Calculated properties

Calculations on the band of the umbrella of CH3 bonded to N (2 modes per cell) at the reacting site after the step O-H* + SiMe3(NMe2) → O-SiMe2(NMe2)* + CH4 on a-SiO₂ surface at a coverage of 4.1 OH/nm² (cell covering 1.5 square nanometres) with rev-vdW-DF2 (remark: not checked against measurements; one small patch, and a learned potential made the glass; the product may have lower forms) yield an infrared band strength per cell for out-of-plane polarisation of 0.3 km/mol.

With harmonic transition-state theory on rev-vdW-DF2, we obtain for RhCl(PF₃)₂* + H* → Rh(PF₃)₂* + HCl* on Rh(111) (remark: this method missed its lab check on barriers; probably too high; only an estimate, as no saddle converged) a log10 of the forward reaction rate per site in s⁻¹ at unit coverages and 200 °C of -0.5, a log10 of the forward reaction rate per site in s⁻¹ at unit coverages and 300 °C of 2.4, a log10 of the forward reaction rate per site in s⁻¹ at unit coverages and 400 °C of 4.4 and a log10(k_rev/s⁻¹) at 300 °C, per site at unit coverages of 13.0.

With HSE06 on r²SCAN+rVV10 geometries, we obtain for NaCl-type Ga₀.₇₅Sc₀.₂₅N with La substituting 4.17% of the cations (zero stress, one Ga₃₄Sc₁₂La₂N₄₈ special quasirandom structure (SQS)) (remark: this method missed its lab check) a calculated bandgap (counting any defect levels) of 2.8 eV.

Calculations on an O atom (bonded to 1 In, 1 Ga and 2 Zn; 3.95 Å from the defect) at an O vacancy holding one H (charge -1; as H on metal; the missing O was bonded to 2 Ga and 1 Zn; nearest metals Zn at 1.7 Å, Ga at 1.8 Å, Ga at 2.6 Å, Zn at 2.9 Å and In at 3.2 Å) in non-crystalline In–Ga–Zn oxide with [In]:[Ga]:[Zn] = 2:1:2 with HSE06 on r²SCAN geometries (remark: such values missed their lab check; a learned potential made the glass; it may ionize in a larger cell; metals trap two of the electrons, and in HSE06 such forms are almost never as stable as charge +1; includes a lasting rearrangement of the glass) yield a ¹⁷O QCC (C_Q) of 3.86 MHz.

Calculations on magnesium-site indium in MgO (space group Fm3̄m, no. 225) with DD-RSH-CAM yield a distance between In and its nearest neighbor O in the +1 charge state of 2.13 angstrom, an off-centre displacement of the In atom at charge +1 of 0.00 angstrom, a distance between In and its nearest neighbor O in the -1 charge state of 2.35 angstrom and an off-centre displacement of the In atom at charge -1 of 0.00 angstrom.

Calculations on the reaction Al(Me-amd)(CH3)2* → Al(CH3)2* + Me-amd* on Cu(111) (Me-amd: N,N'-dimethylacetamidinate) with RPBE//rev-vdW-DF2 yield a transition-state energy referenced to the vapor-phase reactant of 1.37 eV.

Calculations on Sn₅Ir₆B₂ (space group P6̄2m, no. 189) (r²SCAN geometry) with hybrid DFT (HSE06) yield a resistivity–mean free path product for transport along a, constant-λ approximation of 39.5 ×10⁻¹⁶ Ω m², a ρ₀λ product along c (constant mean free path approximation) of 18.7 ×10⁻¹⁶ Ω m² and a ρλ (constant λ, from direction-averaged σ) of 28.8 ×10⁻¹⁶ Ω m².

Calculations on a Ga atom (bonded to 4 O; 3.73 Å from the defect) at interstitial H (charge -1; as a hydroxyl; nearest metals Zn at 2.5 Å, Ga at 2.5 Å, In at 2.6 Å, Zn at 2.6 Å and Zn at 2.9 Å) in non-crystalline In–Ga–Zn oxide with [In]:[Ga]:[Zn] = 1:3:6 with DFT (r2SCAN) (remark: not checked against measurements; a learned potential made the glass; metals trap two of the electrons, and in HSE06 such forms are almost never as stable as charge +1; includes a lasting rearrangement of the glass; without the cell's charged background, about 0.2 eV higher per unit of positive charge; with the core hole its sign may differ) yield a Ga 1s binding energy shift in the initial-state approximation, relative to the Ga mean in the pristine film of -0.24 eV and an initial-state Ga 1s core-level binding energy shift relative to the same atom in the defect-free structure of -0.10 eV.